DFT results

formula  system  functional  remark  0 K thermochemical threshold energy [eV]
gas-phase dissociative electron attachment e⁻ + Si(OMe)3(Me-amd) → Si(OMe)3 + Me-amd⁻  Me-amd: N,N'-dimethylacetamidinato  r²SCAN-D4//ωB97X-D3(BJ)  not checked against measurements  2.47